Computed values

1. shorted FeCAP made of (001)-oriented Pca21 Hf₀.₅Zr₀.₅O₂ and (111)-oriented, titanium-terminated TiN electrodes, 8 cation planes thick, ordered alloy, rock-salt TiN strained to fit the film, abrupt single-domain model, polarization counted from cubic fluorite, with 1/6 O removed for each outermost cation at its top interface, polarized toward the top interface, at the interface that the polarization points toward: r2SCAN+rVV10 (remark: not checked against measurements; the film reconstructed here) areal density of contacts from the film's Hf to the electrode's Ti 12.6 per nm², shortest length of contacts from the film's Hf to the electrode's Ti 2.84 Å, mean length of contacts from the film's Hf to the electrode's Ti 3.23 Å